Computed values

SCAN predicts that FPbSbSn [Amm2] (remark: doubtful: it includes the strain energy of another functional's geometry) has an energy of formation of -0.62 eV/atom.
PET-OMat-S (machine-learned potential) gives As2Pd2Sr [I4/mmm] an energy of formation of -0.76 eV/atom.